Calculated properties

MACE-MPA-0 (machine-learned potential) gives NiPd4Mg5 in P4/mmm (remark: doubtful: it relaxed to a cell whose proportions differ from the given one's by over 8%) a formation energy per atom of -0.62 eV per atom.
HSE06 hybrid DFT gives CuLa3SiS7 in P6_3 (remark: doubtful: it includes the strain energy of another functional's geometry) a formation energy per atom of -1.84 eV per atom.
MACE-MPA-0 (machine-learned potential) predicts that CuKCsBrCl6 in I-4m2 has a formation energy per atom of -1.12 eV per atom.
r2SCAN+rVV10 gives ReLa2LiO6 in P2_1/c (remark: doubtful: it includes the strain energy of another functional's geometry) a formation energy per atom of -2.91 eV per atom.